[rev-vdW-DF2//r2SCAN+rVV10] OH/H-terminated Ge(100)-(2×1) (one of each per dimer, all OH on one side of the row), etch step (*Ge)2(*GeH)Ge(OH) + HBr(g) → (*Ge)2GeBr(OH) + *GeH2 (HBr breaking the Ge-Ge dimer bond), Ge centre, initial d(Ge–O) = 1.80 Å, d(Ge–Ge) = 2.44, 2.45, 2.51 Å, breaking the bond initially 2.51 Å long, 1.28 nm² cell (remark: r2SCAN+rVV10 missed its lab check on barriers; a higher saddle may lie on the way; a proton is already shared or passed in the adsorbed state): Ea (from the adsorbed state) = 1.53 eV
[DFT (PBEsol)] perovskite cell of 8 BaZrO3 units with co-substitution of 1 Zr by Sc and 1 O by F, most favorable arrangement found, cell and ions relaxed, space group Pm, pseudo-cubic axes with a ≤ b ≤ c, monodomain fixed-strain response at 0 K (remark: the same calculation in r2SCAN+rVV10 missed its lab check; the cell is polar, so this may be a frozen ferroelectric's response; its symmetry isn't settled): average total (electronic + ionic) dielectric constant = 49.0, static dielectric constant ε0 in the a direction = 48.3, total (electronic + ionic) dielectric constant along b = 53.5, static dielectric constant along c = 45.3
[hybrid DFT (HSE06)] HZO in Pc, Al–Sc defect pair (Al_Hf–Sc_Hf), polar orthorhombic phase, Hf and Zr in alternate (001) planes, charge -1, spin 1/2, about C1 symmetry, nucleus: Hf with 7 O at 2.03 to 2.31 Å, 4.81 Å from the atom with the most spin (remark: this charge is never the stable one; the isotropic part lacks core polarization): Hf-177 isotropic HFCC = 2.60 MHz, axial part (A∥ − A_iso)/2 of the ¹⁷⁷Hf hyperfine tensor = 0.47 MHz
[HISS] monoclinic gallium oxide, N–vacancy defect pair (N_O–v_O), at O sites with 4 Ga neighbors (average 2.01 Å) and 3 Ga neighbors (average 1.87 Å), spin moment 1 μB in the +2 charge state and 0 μB in the +1 charge state, with the +1 charge state in a metastable structure (remark: such values missed their lab check): ΔE_rel at q = +2, initial geometry q = +1 = 1.19 eV, Huang–Rhys factor for lattice relaxation after the charge-state change +1 → +2, evaluated in charge state +2 = 28, effective mode energy in charge state +2, one-dimensional +2/+1 configuration coordinate = 38 meV, ΔE_rel at q = +1, initial geometry q = +2 = 1.21 eV, Huang–Rhys factor for lattice relaxation after the charge-state change +2 → +1, evaluated in charge state +1 = 27, effective mode energy in charge state +1, one-dimensional +2/+1 configuration coordinate = 39 meV
[RPBE//r2SCAN+rVV10] LaCl3(10-10), reaction La(tfac)* + Cl* + Htfac(g) → La(tfac)2* + HCl(g) (tfac = trifluoroacetylacetonate) at a top La atom (originally bonded to 8 Cl), 1.96 nm² cell (remark: not checked against measurements): ΔE_uptake of the ligand = 0.80 eV
[ωB97M-V/SMD//B3LYP-D4] wet-etch step in which HCl in water breaks the Y-O bond of the Y2O3 cluster model YF2(H2O)-OY(OH)2(H2O), pathway via initial coordination of the entering group to the metal, an alternative to the lowest one located, 3 additional explicit waters, preassembled etchant at 1 mol/L (remark: this method missed its lab check; the metal has fewer neighbors than in many solids, so may react far more easily than its film; the metal may hold too few waters; ωB97M-V's barriers on metals are below measured ones; forms with a further bridge, which can be much lower, were left out): effective activation Gibbs energy at 25 °C (maximum rise above the lowest preceding minimum, reactants included) = 59.9 kJ/mol
[HISS] alpha-quartz silica in P3_221, Mg–vacancy defect pair (Mg_Si–v_O), overall spin moment 0 μB when the defect charge is 0, 1 μB when it is -1, metastable arrangement when it is 0 (remark: it has rearranged away from the named sites; such values missed their lab check): ΔE_rel at q = 0, initial geometry q = -1 = 2.57 eV, ΔE_rel at q = -1, initial geometry q = 0 = 3.13 eV
[rev-vdW-DF2] SiH2Cl2 adsorbed on Si-terminated NbSi2(10-12) precovered with 7.8 CH3 per nm², 1.53 nm² cell (remark: the surface itself rearranges; it may split as it lands; may include a further rebuilding of the surface): r(Cl–Si) within the adsorbate = 2.06 Å, r(Si–H) within the adsorbate = 1.48 Å
[HSE06 on r2SCAN geometries] amorphous gallium-zinc oxide (2:1 Ga:Zn), Ga atom (bonded to 4 O; 3.78 Å from the defect) at interstitial H (charge -1; as H on metal; nearest metals Ga at 1.7 Å, Ga at 1.8 Å, Zn at 2.7 Å, Zn at 3.0 Å and Ga at 3.1 Å) (remark: such values missed their lab check; a learned potential made the glass; usually not the lowest form at this charge): C_Q (e²qQ/h) of ⁷¹Ga = -16.9 MHz
[DFT (r2SCAN)] RuSi in Pm-3m, Be migration by the interstitial mechanism (remark: not checked against measurements): 3D migration barrier = 0.87 eV, formation energy of the highest transition state for Be migration, referenced to bulk Be = 4.89 eV
[r2SCAN on r2SCAN+rVV10 geometries] a-GeO2, one He atom, lowest-energy interstitial site of one cell, centre 3.1 Å from the nearest pristine host atom, shortest contact with the host He···O 3.09 Å (remark: not checked against measurements; a learned potential made the glass): ΔE_sol (free gas → dissolved state, negative if exothermic) = 0.00 eV
[PBE0-D3(BJ)//ωB97X-D3(BJ)] vapor-phase ligand metathesis of BBr(CH2CH3)2 with Zn(C2H5)2 giving B(CH2CH3)3 and Zn(C2H5)Br (remark: not checked against measurements): 298 K reaction enthalpy = -95.5 kJ/mol
[G₀W₀@r2SCAN + r2SCAN relaxation energies] AlInP2 in P-4m2, Si interstitial defect (remark: a lower state may be missing; a charge may not be stable; not converged with the cell's size; not checked against measurements): acceptor level (0/1-) above Ev = 2.22 eV, double acceptor level (1-/2-) above Ev = 2.27 eV
[r2SCAN+rVV10] dicobalt hexacarbonyl tert-butylacetylene (CCTBA) on bare iridium (111), molecular adsorption, coverage 0.63 nm⁻² (remark: partly dissociated, with a bond stretched by over 18%; at best metastable, as a reacted form is lower in r2SCAN+rVV10): deformation energy of the surface = 1.14 eV, adsorbate deformation energy = 7.81 eV, interaction energy (E_int) of the distorted fragments, adsorbate and surface = -14.94 eV, dispersion component of the adsorption energy from the nonlocal correlation functional = -1.68 eV
[HSE06 on r2SCAN geometries] amorphous In-Ga-Zn oxide (In:Ga:Zn = 1:2:1), O atom (bonded to 2 Ga and 1 Zn; 3.42 Å from the defect) at an O vacancy holding one H (charge +1; as H on metal; the missing O was bonded to 2 In and 1 Ga; nearest metals Ga at 1.9 Å, In at 2.3 Å, In at 2.3 Å, Zn at 3.0 Å and In at 3.7 Å) (remark: such values missed their lab check; a learned potential made the glass): ¹⁷O quadrupole coupling constant (C_Q) = 4.95 MHz
[binary-encounter-Bethe (BEB) theory on G0W0 levels//ωB97X-D3(BJ)] gaseous CFBrI, name: bromofluoroiodomethyl radical (remark: not checked against measurements): electron energy at the ionization cross section maximum = 68 eV